Compound  Space group  System  Method  Remark  Mean electron mass [m_e]
CdHgS5Zn3  #160  -2.25% biaxial strain in the (11-20) plane, other dimensions held  LDA  -  0.12
SSeSn2  #38  -  rVV10  doubtful  0.21
CuF8SbSn2  #99  -  PBE  -  1.89
Au3CsO2  #164  -  r2SCAN  -  1.33
Bi2O6Te  #148  -  PBE+D3(BJ)  -  0.63
Al3La3N2O6  #8  -3% uniaxial strain along [010]  PBEsol  -  0.47
cubic perovskite O3SrZr  -  -  LAK  -  0.53
Ta3NbO10  Pmm2  +3% uniaxial strain along [001]  PBE  -  0.61
BiNbO4  #65  -  PBE  -  0.56
MoO9W2  #65  +1.12% shear strain between [010] and [100]  PBEsol  doubtful: the gap is so narrow that the bands may be inverted  0.22
CdO4SnZn  #51  -0.8% biaxial strain in the (001) plane  PBE  -  0.15
B6N5Sb  #155  -  GLLB-SC  -  0.90